Calculated properties

compound	space group	system	functional	remark	surface formation energy [J/m²]
Ca13Au7(02-21)	R-3	-	r²SCAN	-	0.58
NaZnGe(1 2 1)	Imm2	-	r²SCAN	-	0.56
AgCu2TaSe4(0 0 1)	P-42m	-	r²SCAN	-	0.37
Nd2Ni12P7	P-6	(12-31) surface, no spin	r²SCAN	-	1.29
AgCdAlTe3(1 1 0)	I-42d	-	r²SCAN	-	0.30
Ta5Si3N(11-22)	P6_3/mcm	-	GGA-PBEsol	-	2.33
Nb4VZnSb2	I4/mcm	(101) surface	r²SCAN	-	1.77
InSn2Bi(1 1 6)	I-42d	-	r²SCAN+rVV10	-	0.54
Ag2BeSnS4(0 0 1)	I-42m	-	r²SCAN+rVV10	-	0.69
Cd2ZnSe3(0 1 0)	Imm2	-	r²SCAN	-	0.37
Hf4AlC2	Cmcm	(023) surface	r²SCAN	-	2.12
MoIn3Al8Sb12(1 2 -1)	P1	-	r²SCAN	-	0.61
AgAlSnS4(1 1 0)	P4_122	-	r²SCAN	-	0.46
ZrNi4Sn(3 3 1)	F-43m	without spin polarization	GGA-PBEsol	-	1.97
Hf3Co2Au3(10-10)	P-62m	-	r²SCAN	-	1.84
itsiite (Ba2CaSi4B2O14)	-	(1 1 0) face	r²SCAN	-	1.20
K3V3O8(0001)	P-3m1	-	r²SCAN+U+rVV10	may be polar	0.73
Mn3Fe(1 -1 1)	P1	-	r²SCAN	-	1.84
Ti2Ta3Mo4	P-3m1	(11-21) surface	r²SCAN	-	2.78
Zr4BN3	Cmmm	(201) surface	r²SCAN	-	1.53
HfZr4O	C2/c	(010) surface	r²SCAN+rVV10	-	2.14
AgMo6S8 Chevrel phase(10-11)	-	-	r²SCAN	-	0.49
Hg7In32IrSe24(1 1 0)	P1	-	r²SCAN+rVV10	-	0.47
NbBO4(1 0 0)	I-4	-	r²SCAN	-	0.35